DFT results

At the PBE level, orthorhombic MnCoPd$_2$ (space group Pmmm) (-1.2% biaxial strain parallel to (100)) shows a computed E$_g$ of 0.00 eV. At the LAK level, orthorhombic V$_2$Nb$_3$CN$_4$ (space group Immm) shows a computed E$_g$ of 0.00 eV. Experiment gives ZnO (P63mc) a band gap of 3.2 eV (wurtzite). At the GW (G0W0@PBE) level, zincite (zinc oxide) shows a computed E$_g$ of 2.16 eV. At the AM05 level, GeBi2SeTe3 (space group Imm2) (at 3 GPa) shows a computed E$_g$ of 0.00 eV. In the lab, unstrained Si (diamond, Fd-3m) shows a band gap of 1.11 eV (298 K). At the SCC-DFTB (tight binding) level, R8 silicon (uniaxial strain ∥ [0001]: +1%) shows a computed E$_g$ of 0.59 eV. At the r2SCAN level, a nanosheet of BiSbTe$_3$ shows a computed E$_g$ of 0.99 eV. According to HSE06@PBE, tetragonal LaYAl$_2$O$_6$ (space group I$\bar{4}$2m) has a computed E$_g$ of 5.46 eV. According to rev-vdW-DF2, SnPbSeTe (space group P4/mmm) (+1.5% uniaxial strain along [001]) has a computed E$_g$ of 0.00 eV. According to GLLB-SC, cubic ordered Sn$_{0.5}$Ge$_{2.5}$N$_4$ (space group F$\bar{4}$3m) (uniaxial strain ∥ [001]: +0.8%) has a computed E$_g$ of 2.29 eV. According to PBE0@PBE, Al2ZrO5 (space group Cmcm) (+3.38% shear strain between [100] and [001]) has a computed E$_g$ of 7.51 eV. Measurements on NiO (rock salt, Fm-3m) find a band gap of 3.7 eV. According to HSE06, NiO (space group P42/mmc) has a computed E$_g$ of 2.30 eV. According to PBE0, rhombohedral LaScB$_2$O$_6$ (space group R$\bar{3}$) (uniaxial strain ∥ [11$\bar{2}$0]: +0.75%) has a computed E$_g$ of 7.45 eV. At the HSE06@PBE level, monoclinic ordered Ge$_{0.25}$Si$_{0.75}$O$_2$ (space group C2) shows a computed E$_g$ of 6.55 eV. According to HSE06@PBE, a sheet of PbTe has a computed E$_g$ of 1.52 eV. According to HSE06@PBE, Hf3ZrO8 (space group P-1) (P-1 order with 46% unlike pairs) has a computed E$_g$ of 5.77 eV. According to HSE06, trigonal Al$_4$TeSe$_2$S (space group P3m1) (+0.75% shear, axes [1$\bar{1}$00] and [11$\bar{2}$0]) has a computed E$_g$ of 1.14 eV.